First-principles data

NaLiSbNbO6 [R3, #146] by PBE0 (remark: doubtful: it includes the strain energy of another functional's geometry) -> ΔE_mix vs. R3 Li2SbNbO6 and R3 Na2SbNbO6 21.53 meV/atom